Formula, Space group, System, Method, Mean distance to the nearest neighbour [Å], Distance between the film's outermost nuclei [Å], Shortest distance between two atoms [Å]
rhombohedral ordered Ga0.4Al0.6P0.8As0.2, #160, "(11-20) facet, 5.8-Å-thick slab", DFT (PBEsol), 2.350, 4.532, 2.316